Simulation summary

With r2SCAN+rVV10, we obtain for the band of the Si-O stretch of OH bonded to Si (mixed with the bend of OH bonded to Si; motion of the slab's own bonds; the higher in wavenumber of 2 such; 2 modes per cell) at the reacting site after the step O-H* + Si(nPr)(OMe)3 → O-Si(OMe)3* + C3H8 on a-SiO₂ (4.1 OH/nm²) (in-plane cell area of 1.5 nm²) (remark: not checked against measurements; one small patch, and a learned potential made the glass; the product may have lower forms) an IR intensity per cell from the dynamic dipole normal to the surface of 110 km/mol.